Computed values

Crystal	Space group	Case	Theory	Remark	Result
m-zirconium dioxide	-	O-site F paired with Zr-site Ge (F_O–Ge_Zr), charge state -1, at the O site coordinated by 3 Zr at 2.05–2.16 Å	r²SCAN	such values missed their lab check	initial-state ΔE_B(O 1s) w.r.t. perfect crystal (one atom at r = 3.2 Å from defect center, higher-valued of 2 site types at this r) -0.06 eV; O 1s E_B(defective) − E_B(pristine) in the initial-state picture for an atom 3.3 Å from the defect centre -0.05 eV; O 1s E_B(defective) − E_B(pristine) in the initial-state picture for an atom 3.5 Å from the defect centre -0.17 eV; initial-state ΔE_B(O 1s), defective minus perfect crystal, for a single atom 3.6 Å from the defect centre (lower signed value of 2 site types there) -0.20 eV; initial-state O 1s core-level binding energy shift relative to the pristine crystal, averaged over 2 atoms at 3.6 Å from the defect center (higher value of 2 inequivalent site types at that distance) -0.07 eV; O 1s E_B(defective) − E_B(pristine) in the initial-state picture for an atom 3.8 Å from the defect centre -0.24 eV
m-hafnia	-	N interstitial (Nᵢ), net charge +3 e	r²SCAN	such values missed their lab check	O 1s E_B(defective) − E_B(pristine) in the initial-state picture for an atom 2.9 Å from the defect centre 0.56 eV; initial-state ΔE_B(O 1s), defective minus perfect crystal, for a single atom 3.1 Å from the defect centre (lower signed value of 2 site types there) 0.70 eV; initial-state ΔE_B(O 1s) w.r.t. perfect crystal (one atom at r = 3.1 Å from defect center, higher-valued of 2 site types at this r) 1.01 eV; O 1s E_B(defective) − E_B(pristine) in the initial-state picture for an atom 3.2 Å from the defect centre 0.85 eV; O 1s E_B(defective) − E_B(pristine) in the initial-state picture for an atom 3.3 Å from the defect centre 0.99 eV; O 1s E_B(defective) − E_B(pristine) in the initial-state picture for an atom 4.2 Å from the defect centre 0.95 eV
α-aluminum oxide	R3̄c, No. 167	O-site C paired with an O monovacancy (C_O–V_O), net charge 0 e	r²SCAN	such values missed their lab check	O 1s E_B(defective) − E_B(pristine) in the initial-state picture for an atom 2.4 Å from the defect centre -0.77 eV; initial-state ΔE_B(O 1s), defective minus perfect crystal, for a single atom 2.5 Å from the defect centre (lower signed value of 2 site types there) -0.51 eV; initial-state ΔE_B(O 1s) w.r.t. perfect crystal (one atom at r = 2.5 Å from defect center, higher-valued of 2 site types at this r) -0.19 eV; O 1s E_B(defective) − E_B(pristine) in the initial-state picture for an atom 2.7 Å from the defect centre -0.14 eV; O 1s E_B(defective) − E_B(pristine) in the initial-state picture for an atom 2.9 Å from the defect centre 0.49 eV; O 1s E_B(defective) − E_B(pristine) in the initial-state picture for an atom 3.0 Å from the defect centre 0.21 eV
rutile germania	-	Ge-site Y (Y_Ge), net charge -1 e	r²SCAN	such values missed their lab check	O 1s BE(defective) − BE(pristine), initial state only, 4-atom mean for the lower-valued of 2 kinds of site at 2.1 Å from the defect centre -1.32 eV; initial-state O 1s core-level binding energy shift relative to the pristine crystal, averaged over 2 atoms at 2.1 Å from the defect center (higher value of 2 inequivalent site types at that distance) -0.98 eV; Ge 2p ΔBE (initial state, defective minus perfect crystal, 2-atom average at 2.9 Å from the defect center) -0.57 eV; O 1s ΔBE (initial state, defective minus perfect crystal, 4-atom average at 3.3 Å from the defect center) -0.17 eV; Ge 2p ΔBE (initial state, defective minus perfect crystal, 3-atom average at 3.5 Å from the defect center) -0.33 eV